CuAlBr4 (space group P-42c); r2SCAN meta-GGA; dn_avg/dP: 54.84 10⁻³ per GPa; maximum stress-optic constant C: 38.28 per TPa; largest longitudinal-mode acousto-optic figure of merit: 54.05 10⁻¹⁵ s³/kg; highest value of the Brillouin figure n⁷p²/(ρv): 509.7 10⁻⁹ m² s/kg
In<sub>2</sub>Ga<sub>4</sub>O<sub>9</sub> (space group C2/m, monoclinic); r²SCAN+rVV10; dn_avg/dP: -2.19 10⁻³ per GPa; maximum stress-optic constant C: 5.19 per TPa; largest longitudinal-mode acousto-optic figure of merit: 1.57 10⁻¹⁵ s³/kg; highest value of the Brillouin figure n⁷p²/(ρv): 32.5 10⁻⁹ m² s/kg
ZnBeGe<sub>2</sub>N<sub>4</sub> (space group Pc, monoclinic); r²SCAN+rVV10; dn_avg/dP: -2.46 10⁻³ per GPa; maximum stress-optic constant C: 4.07 per TPa; largest longitudinal-mode acousto-optic figure of merit: 2.08 10⁻¹⁵ s³/kg; highest value of the Brillouin figure n⁷p²/(ρv): 24.0 10⁻⁹ m² s/kg
AgMgGaSe<sub>3</sub> (space group Cc, monoclinic); r²SCAN+rVV10; dn_avg/dP: -0.05 10⁻³ per GPa; maximum stress-optic constant C: 38.93 per TPa; largest longitudinal-mode acousto-optic figure of merit: 6.51 10⁻¹⁵ s³/kg; highest value of the Brillouin figure n⁷p²/(ρv): 191 10⁻⁹ m² s/kg
SrYScTe<sub>4</sub> (space group Pnma, orthorhombic); r²SCAN+rVV10; dn_avg/dP: 26.02 10⁻³ per GPa; maximum stress-optic constant C: 20.47 per TPa; largest longitudinal-mode acousto-optic figure of merit: 49.45 10⁻¹⁵ s³/kg; highest value of the Brillouin figure n⁷p²/(ρv): 1171.3 10⁻⁹ m² s/kg
orthorhombic CaTiO3 (space group Pnma); r²SCAN+rVV10; dn_avg/dP: -1.23 10⁻³ per GPa; maximum stress-optic constant C: 4.70 per TPa; largest longitudinal-mode acousto-optic figure of merit: 0.57 10⁻¹⁵ s³/kg; highest value of the Brillouin figure n⁷p²/(ρv): 48.5 10⁻⁹ m² s/kg
MgSc2O4 (space group Fd-3m); r²SCAN+rVV10; dn_avg/dP: 0.28 10⁻³ per GPa; maximum stress-optic constant C: 3.40 per TPa; largest longitudinal-mode acousto-optic figure of merit: 0.20 10⁻¹⁵ s³/kg; highest value of the Brillouin figure n⁷p²/(ρv): 33.9 10⁻⁹ m² s/kg
Cd2SeS (space group I-42d); r²SCAN+rVV10; dn_avg/dP: -4.11 10⁻³ per GPa; maximum stress-optic constant C: 36.6 per TPa; largest longitudinal-mode acousto-optic figure of merit: 9.80 10⁻¹⁵ s³/kg; highest value of the Brillouin figure n⁷p²/(ρv): 26.0 10⁻⁹ m² s/kg
X2-Y2SiO5 (space group C2/c); r²SCAN+rVV10; dn_avg/dP: 4.13 10⁻³ per GPa; maximum stress-optic constant C: 4.58 per TPa; largest longitudinal-mode acousto-optic figure of merit: 1.24 10⁻¹⁵ s³/kg; highest value of the Brillouin figure n⁷p²/(ρv): 84.5 10⁻⁹ m² s/kg
zinc-blende ZnS (space group F-43m, cubic); r²SCAN+rVV10; dn_avg/dP: 0.53 10⁻³ per GPa; maximum stress-optic constant C: 18.82 per TPa; largest longitudinal-mode acousto-optic figure of merit: 2.01 10⁻¹⁵ s³/kg; highest value of the Brillouin figure n⁷p²/(ρv): 76.0 10⁻⁹ m² s/kg
ZnSe; r²SCAN+rVV10; dn_avg/dP: -2.91 10⁻³ per GPa; maximum stress-optic constant C: 22 per TPa; largest longitudinal-mode acousto-optic figure of merit: 6.09 10⁻¹⁵ s³/kg; highest value of the Brillouin figure n⁷p²/(ρv): 21.6 10⁻⁹ m² s/kg
Ca3TeSe2 (space group Immm); r²SCAN+rVV10; dn_avg/dP: 11.36 10⁻³ per GPa; maximum stress-optic constant C: 7.66 per TPa; largest longitudinal-mode acousto-optic figure of merit: 6.00 10⁻¹⁵ s³/kg; highest value of the Brillouin figure n⁷p²/(ρv): 318.8 10⁻⁹ m² s/kg
Mg<sub>3</sub>ZnO<sub>4</sub> (space group I4/mmm, tetragonal); r²SCAN+rVV10; dn_avg/dP: -1.90 10⁻³ per GPa; maximum stress-optic constant C: 2.50 per TPa; largest longitudinal-mode acousto-optic figure of merit: 0.79 10⁻¹⁵ s³/kg; highest value of the Brillouin figure n⁷p²/(ρv): 10.4 10⁻⁹ m² s/kg
GaAlSb<sub>2</sub> (space group P-4m2, tetragonal); r²SCAN+rVV10; dn_avg/dP: -31.54 10⁻³ per GPa; maximum stress-optic constant C: 28.69 per TPa; largest longitudinal-mode acousto-optic figure of merit: 85.96 10⁻¹⁵ s³/kg; highest value of the Brillouin figure n⁷p²/(ρv): 1537 10⁻⁹ m² s/kg